Calculated properties

compound	symmetry	method	remark	calculated smallest direct gap [eV]
In<sub>2</sub>Ga<sub>2</sub>PAs<sub>3</sub>	Pm	DFT-LDA	doubtful: the gap is so narrow that the bands may be crossed or inverted	0.108